CuHg2GaSe4 (space group I-42m); GW (G0W0 from HSE06); calculated min. direct gap 0.65 eV
Ag2HgGeSeS3 (space group Cm); GW (G0W0 from r²SCAN); calculated min. direct gap 1.13 eV; calculated band-gap energy (incl. SOC) 1.12 eV; calculated direct band gap with SOC 1.12 eV